An O atom (bonded to 3 In at 1.99 to 2.11 Å) in amorphous In-Zn oxide (In:Zn = 5:1) (defect-free, quenched sample 1) was studied in r2SCAN meta-GGA (remark: such values missed their lab check; a learned potential made the glass), where its C_Q(¹⁷O) equals 4.71 MHz and its ηQ equals 0.11.

An O atom (bonded to 4 In at 2.15 to 2.28 Å) in amorphous InGaZnO4 of low density (5.53 g/cm³) (defect-free, quenched sample 8) was studied in LAK on r2SCAN geometries (remark: such values missed their lab check; a learned potential made the glass), where its C_Q(¹⁷O) equals 3.07 MHz.